Computed values

| formula | space group | theory | result |
|---|---|---|---|
| Zr6Ti7B16 | Immm | r²SCAN | density 5.39 g/cm³; energy above competing phases 79 meV/atom; cohesive energy 6.57 eV/atom; states at Fermi level 0.45 per eV per atom |
| rhombohedral PtGaAl | R-3m, rhombohedral | r²SCAN | net moment 0.00 μB/atom |